DFT results

low quartz (silicon dioxide), Ge_{Si}-As_{Si} associate, charge -1, atom: Ge with 4 O at 1.72 to 1.75 Å, part of the defect by PBEsol ΔSCF on r2SCAN geometries (remark: such values missed their lab check) -> Ge 2p XPS chemical shift vs. Ge on the Si site (q = 0) -1.16 eV
pristine RuAl(110), surface Ru atom (bonded to H, 6 Al and 4 Ru, and to C and Pt of the adsorbate; 0.2 Å above the adsorbate-free surface's top heavy atom) beside reacted Pt(MeCp)Me3 (split into C8H12Pt (on Al and Ru), CH3 (on Al and Ru) and H (on Ru)), adsorbate coverage of 1.00 per nm² by r2SCAN+rVV10 (remark: other products may be lower) -> Ru–Pt(ads) bond length 2.68 Å
the reaction Co(CH2CHCH2)(CO)3* → Co(CH2CHCH2)(CO)2* + CO* on Co/Si-terminated CoSi(100) by harmonic transition-state theory on rev-vdW-DF2 (remark: this method missed its lab check on barriers) -> log10 k_fwd (s⁻¹) at 200 °C 9.9, log10 k_fwd (s⁻¹) at 300 °C 10.6, log10 k_fwd (s⁻¹) at 400 °C 11.1, log10 kb (s⁻¹ per site, unit coverages) at 300 °C -7.7, log10 of the reactive sticking coefficient at 300 °C 0.0
dangling bond on an N atom bonded to two Ga and one Al, near Si3N4/polar-Al0.25Ga0.75N interfaces, 1.0 Å into the Al0.25Ga0.75N from interface 2, the N face, (000-1), of Al0.25Ga0.75N against Si3N4, total charge 0, reaction: N• + H2 → N-H + H by r2SCAN (remark: one path at one site in one model; the bonds that change differ from those named; the released atom ends up bonded, not free; an end point may not be fully relaxed; not checked against measurements) -> reaction energy for infinitely separated reactants and products 0.57 eV
w-Al0.75Sc0.25N with Ca at 6.25% of the metal sites and charge-balancing vacancies at 2.08% of the N sites, fully relaxed Al33Sc12Ca3N47 supercell, one special quasi-random structure by HSE06 (remark: this method missed its lab check) -> calculated band gap (counting any defect levels) 3.28 eV
Ti atom inserted into amorphous Ta50Si20N30, starting positions at the largest voids, after relaxation, mean over sites by RPBE on r2SCAN geometries (remark: the same calculation in r2SCAN missed its lab check; a learned potential made the glass; other atoms move most in some hops; single hops understate the barrier to diffusion) -> energy barrier of the most facile single hop 1.86 eV, E_sol at the saddle point of the easiest hop, referenced to bulk Ti 0.88 eV
orthorhombic Hf0.5Zr0.5O2 between W(001) electrodes with 6.0 more O per nm², Zr atom (bonded to 7 O at 2.04 to 2.33 Å; 3.1 Å into the orthorhombic Hf0.5Zr0.5O2 from the electrode's outer plane that the polarization points towards) in a stack by r2SCAN ΔSCF (remark: atoms' shifts narrowly missed their lab check; one small model of the interface; the stack has a lower, rebuilt form; a final state screened by an electron from the metal, up to 1 eV under the poorly screened one; the oxide's binding energies are probably too high) -> Zr 3d chemical shift with respect to ZrF4 vapour (solid's binding energy from the Fermi level, vapour's from the vacuum level) -9.32 eV
hydroxylated monoclinic ZrO2 (-111) surface with a bridging OH density of 4.5 nm⁻², MoOF4 adsorbed, cell footprint 1.33 nm² by r2SCAN+rVV10 (remark: includes a rearrangement of the surface) -> change in the cell's dipole moment on adsorption (positive if its positive end points outward) -0.63 e Å, zero-point correction to the adsorption energy, ΔE_ZPE 0.05 eV, ΔS_ads^harm at 250 °C, 1 bar -199 J/(mol K)
an adlayer of SiCl on Si-terminated Mo5Si3(110), 1.01 nm² cell by RPBE//rev-vdW-DF2 (remark: not checked against measurements) -> mean formation energy per adsorbate at 8.0 per nm², referenced to SiH4(g), HCl(g) and H2(g) -0.68 eV, mean formation energy per adsorbate at 9.0 per nm², referenced to SiH4(g), HCl(g) and H2(g) -0.48 eV
gas-phase ion-pair formation e⁻ + Si(SiMe3)Cl3 → Si(SiMe3)Cl2⁺ + Cl⁻ + e⁻ by PBE0-D3(BJ)//ωB97X-D3(BJ) (remark: not checked against measurements) -> thermochemical onset at 0 K 7.79 eV
ferroelectric orthorhombic hafnia, F_{O}-F_{O} associate, lowest-energy configuration for each charge state by r2SCAN (remark: the pair may not be bound; not checked against measurements) -> relaxation volume in charge state +2 with the Fermi level at the valence band maximum 1.4 Å^3, Ω_rel for q = +2 with EF at the conduction-band minimum 4.9 Å^3, biaxial strain coefficient of the formation energy ((001) plane, tensile strain positive) in charge state +2, Fermi energy at the valence-band maximum -28 meV/%, slope of defect formation energy vs. tensile strain, uniaxial stress along [100], charge +2, Fermi level at the valence band edge -45 meV/%
amorphous InGaZnO4 (cooled at 3 K/ps), O atom (bonded to 2 In and 1 Zn; 3.70 Å from the defect) at an O vacancy (charge 0; the missing O was bonded to 2 In and 1 Ga; nearest metals Ga at 1.6 Å, In at 1.8 Å, In at 2.4 Å, Ga at 3.3 Å and Zn at 3.4 Å) by HSE06 on r2SCAN geometries (remark: such values missed their lab check; a learned potential made the glass) -> nuclear quadrupole coupling constant C_Q of ¹⁷O 4.89 MHz